Calculated properties

HSE06 gives triclinic PdFeCu3Ni2 (space group P1, no. 1) a calculated VBM–CBM gap of 0.00 eV.
LDA predicts that a (11-20) slab of Au2InSn (roughly 8 angstroms thick, using the ordered phase's crystallographic axes, outermost indium atoms replaced by aluminum) has a workfunction of 4.76 eV.
r2SCAN predicts that tetragonal V5WRu4 (110) (space group P4/mmm, no. 123) (4.2 Å thick) has a workfunction of 4.63 eV.
PBEsol gives tetragonal Y2Pd2In (100) (space group P4/mbm, no. 127) (15.3 Å thick) a density of states within about 0.2 eV of the Fermi energy of 0.614 states/eV per atom.
DD-RSH-CAM gives rhombohedral NaScIn2Cl6 (space group R3, no. 146) a calculated widest band gap in the vicinity of the Fermi level of 5.383 eV and a calculated occupied-unoccupied gap of 5.383 eV.
vdW-DF2 predicts that a (001) slab of Lu2ZrO5 (thickness t ≈ 11 Å (ordered-cell indices)) has a calculated smallest valence-to-conduction band gap at the same k-point of 3.360 eV.
rev-vdW-DF2 gives a neutral indium vacancy (site 3 of 3) in triclinic In5AlAs6 (space group P-1, no. 2) (36-atom simulation cell) a density of states within about 0.4 eV of the Fermi energy of 0.454 states/eV per atom.
HSE06 gives a neutral H interstitial in Ag3In7Sn2 (space group P3m1) (36-atom cell) a density of states within about 0.4 eV of the Fermi energy of 0.333 states/eV per atom.
PBEsol predicts that tetragonal NiGe4 (001) (space group P4/nbm, no. 125) (10.4 Å thick) has a mean distance to the closest neighbouring atom of 2.433 angstrom, a slab thickness between the outermost nuclei of 7.880 angstrom and a separation of the closest pair of atoms of 2.364 angstrom.
r²SCAN+D3(BJ) predicts that monoclinic Sb2SSeTe (space group C2/m, no. 12) has a cell volume per atom of 28.2 Å³ per atom.
PBEsol predicts that orthorhombic MgAs2 (space group Pna2_1, no. 33) has a static dielectric constant ε0 of 11.2.
PBEsol gives orthorhombic Al3PAsSb (space group C222_1, no. 20) a hole effective mass mh* harmonically averaged over directions of 0.288 m_e, a Hill shear modulus of 37.00 GPa, a VRH Young's modulus of 94.19 GPa, a Poisson's ratio νH in the Hill approximation of 0.273 and a Vickers hardness (empirical model) of 5.587 GPa.
rev-vdW-DF2 gives a neutral ruthenium vacancy (next to 2 Nb, 2 Ta and 4 Ti) in tetragonal Ti3Ta2NbRu6 (space group I4/mmm, no. 139) (24-atom simulation cell) a density of states within about 0.4 eV of the Fermi energy of 0.775 states/eV per atom.
SevenNet-l3i5 (machine-learned potential) gives orthorhombic NiCo3Ru (space group Cmcm, no. 63) a formation energy from the elements of 0.06 eV/atom.
LDA (VWN) predicts that V3PdCu (space group I4mm) has a density of states within about 0.4 eV of the Fermi energy of 0.937 states/eV per atom.
HISS predicts that tetragonal Ta3Mo2Fe (space group P4/mmm, no. 123) has a density of states within about 0.2 eV of the Fermi energy of 0.513 states/eV per atom, a spin polarization around the Fermi energy of 6.55 % and a largest on-site spin moment of 2.561 μB.